First-principles data

According to r2SCAN+U, SrCo₂As₂O₈ [#148] (at 300 kelvin) has a heat capacity weighted anharmonic linewidth percent of frequency of 5.4.
According to r2SCAN+U, lithium iron phosphate [#62] (at 300 kelvin) has a heat capacity weighted anharmonic linewidth percent of frequency of 3.7.
According to r2SCAN, KBOC [#160] (at 300 kelvin) has a heat capacity weighted anharmonic linewidth percent of frequency of 2.7.
According to r2SCAN+U, RbVO(PO4) [P212121] (at 600 K) has a heat capacity weighted anharmonic linewidth percent of frequency of 4.4.
At the r2SCAN level, kukharenkoite-(La) (Ba₂LaC₃O₉F) (at 300 kelvin) shows a heat capacity weighted anharmonic linewidth percent of frequency of 3.2.
According to r2SCAN, RuMgK₂H₆ [#164] (at 300 kelvin) has a heat capacity weighted anharmonic linewidth percent of frequency of 2.0.
According to r2SCAN, Na3MoO4Cl [P4/nmm] (at 300 K) has a heat capacity weighted anharmonic linewidth percent of frequency of 5.3.
At the r2SCAN level, BaSnV2O8 [P-3] (at 300 K) shows a heat capacity weighted anharmonic linewidth percent of frequency of 5.5.
According to r2SCAN, NaHSeO4 [P21/c] (at 300 K) has a heat capacity weighted anharmonic linewidth percent of frequency of 4.2.
According to r2SCAN, Cu₃K₂P₄O₁₂F₄ [#14] (at 300 kelvin) has a heat capacity weighted anharmonic linewidth percent of frequency of 4.1.
At the r2SCAN level, RhSrNaH₆ [#216] (at 300 kelvin) shows a heat capacity weighted anharmonic linewidth percent of frequency of 1.9.
At the r2SCAN level, NaCaSiO₄H [#4] (at 300 kelvin) shows a heat capacity weighted anharmonic linewidth percent of frequency of 3.7.
At the r2SCAN level, VNa₃OS₃ [#36] (at 300 kelvin) shows a heat capacity weighted anharmonic linewidth percent of frequency of 4.7.
According to r2SCAN+U, corkite (PbFe₃PO₁₄SH₆) (at 300 kelvin) has a heat capacity weighted anharmonic linewidth percent of frequency of 3.8.
At the r2SCAN level, clinohedrite (CaZnSiO₄·H₂O) (at 600 kelvin) shows a heat capacity weighted anharmonic linewidth percent of frequency of 6.1.
According to r2SCAN, bismuth metaphosphate [#14] (at 300 kelvin) has a heat capacity weighted anharmonic linewidth percent of frequency of 2.3.